DFT results

Q: What does r²SCAN+rVV10 give for the reaction HF(g) → HF(surface, split or whole) on F-terminated α-cristobalite SiO2(101) surface (4.9 F/nm²) after adsorption of 1.2 HF molecules per nm² (in-plane supercell area: 1.63 nm2) (remark: not checked against measurements; a rebuilt layer, which a real surface needn't reach)?
A: The mean differential reaction energy over the range from zero to this coverage is -0.51 eV and the mean energy change of the reaction on going from 0.6 nm⁻² to this coverage is -0.55 eV.

Q: What does rev-vdW-DF2 give for Ta(NH)F(ads) → Ta(NH)(ads) + F(ads) on ε-TaN(10-11) (N termination) (remark: this method puts whole depositions too far uphill)?
A: The ΔrE for separately adsorbed species is 0.34 eV.

Q: What does r²SCAN on PBEsol geometries give for randomly distributed substitutional Pt on Si sites in platinum silicide PtSi (space group Pnma) (concentration 6% on the silicon sublattice, 3.0 per 100 sites overall) (remark: the perfect host distorts too)?
A: The approximate Si share of the projected DOS at the Fermi level is 19 % and the approximate Pt share of the projected DOS at the Fermi level is 81 %.

Task: estimate the optB88-vdW//rev-vdW-DF2 result for the formation of 2 carbon adatoms from surface-bound C2 on the cobalt/silicon-terminated (110) facet of CoSi2 (remark: not checked against measurements).
Answer: ΔrE for separately adsorbed species 0.66 eV

Task: estimate the ωB97M-V//ωB97X-D3(BJ) result for the gas-phase dissociative electron attachment e⁻ + Ge(NMe2)4 → Ge(NMe2)3 + NMe2⁻ (remark: not checked against measurements).
Answer: thermodynamic threshold energy at 0 K 2.67 eV

Task: estimate the ωB97M-V/C-PCM//B3LYP-D4 result for cleavage of the Si–O bond in Si(CH3)3-OSiH3, a molecular model of low-k organosilicate glass, by the OH⁻ ion in water (1 M etchant, 3 more waters treated explicitly, associative channel) (remark: this method missed its lab check).
Answer: Gibbs free energy of the reactant complex relative to the separated reactants at 25 °C 41.7 kJ/mol, free energy of the Si–O bond-forming transition state TS1 relative to the isolated reactants at 25 °C 69.5 kJ/mol, ΔG(INT) vs. separated reactants (adduct, 25 °C) 62.7 kJ/mol, Gibbs free energy change ΔG on going from the separated reactants to the second TS (Si–O scission) at 25 °C 66.0 kJ/mol and free energy of the product complex with respect to the isolated reactants at 25 °C 3.2 kJ/mol

Q: What does r²SCAN + T-matrix and Boltzmann transport give for N on Ge's site in diamond-cubic Ge (space group Fd-3m) (charge -1, no free-carrier scattering, 1e20 defects/cm³, 300 K, relaxation-time approximation) (remark: this method missed its lab check on dopants that give free carriers; sensitive to a small gap between the defect's levels)?
A: The frequency below which phonons contribute 50% of κL is 1.3 THz and the Λph at 50% cumulative κph is 440 nm.

Q: What does r²SCAN+rVV10//rev-vdW-DF2 give for the reaction CH2CCHC* → CHCCHC* + H* on Co(0001) (remark: the same calculation in rev-vdW-DF2 missed its lab check)?
A: The ETS − EIS, with the adsorbed reactant as initial state is 0.31 eV.

Task: estimate the PBE0-D3(BJ) result for the gas-phase reaction Cu(dmap)2 → Cu(dmap) + dmap (dmap: 1-dimethylamino-2-propoxide) (remark: not checked against measurements).
Answer: reaction enthalpy ΔrH at T = 298 K 349.0 kJ/mol and entropy of reaction at 298 K and 1 bar 225 J/(mol K)

Q: What does DFT-r2SCAN give for an O atom (bonded to 2 In, 1 Ga and 1 Zn; 3.96 Å from the defect) at interstitial H (charge -1; as H on metal; nearest metals In at 1.9 Å, In at 1.9 Å, Zn at 2.7 Å, In at 3.2 Å and In at 3.3 Å) in amorphous multicomponent oxide with In, Ga and Zn cations in a mole ratio of 3:2:1 (remark: not checked against measurements; a learned potential made the glass; usually not the lowest form at this charge; without the cell's charged background, about 0.2 eV higher per unit of positive charge; with the core hole its sign may differ)?
A: The initial-state O 1s core-level binding energy shift relative to the O average in the defect-free film is -0.10 eV and the initial-state O 1s core-level shift (CLS) from the same atom's binding energy in the pristine structure is -0.10 eV.

Task: estimate the r²SCAN-D4//ωB97X-D3(BJ) result for gaseous Ta(NtBu) (name: (tert-butylimido)tantalum) (remark: not checked against measurements).
Answer: VIE 6.60 eV, EA_v 0.52 eV, adiabatic electron affinity (EA_a) 0.63 eV and first VDE of the corresponding monoanion 0.63 eV

Task: estimate the HSE06 on r²SCAN+rVV10 geometries result for wurtzite-type GaN with lanthanum substituted on 33.3% of the cation sites ((0001) film, -2% biaxial strain, one Ga32La16N48 SQS) (remark: this method missed its lab check).
Answer: calculated energy gap (counting any defect levels) 2.34 eV